According to rev-vdW-DF2, the band of the bend of OH bonded to Hf and Si (one mode per cell) at the reacting site after the step O-HfCl3* + H2S → O-HfCl2(SH)* + HCl (earlier: HfCl4 binds at O-H and loses Cl as HCl) on OH-terminated α-cristobalite SiO2(101) with 4.9 single Si-OH groups per nm² (1.6 nm² surface cell) (remark: not checked against measurements; the product may have lower forms) has an IIR per cell (E ⊥ surface) of 110 km/mol.

According to DFT-PBEsol, the band of the bend of SiH bonded to four Si (2 modes per cell) at the reacting site after the step SiH4(g) → SiH3* + H* (at an adatom and the nearest rest atom (bare Si and bare Si)) on clean Si(111)-2×2 with adatoms (1.5 nm² cell) (remark: not checked against measurements; the product may have lower forms) has an IIR per cell (E ⊥ surface) of 0.0 km/mol.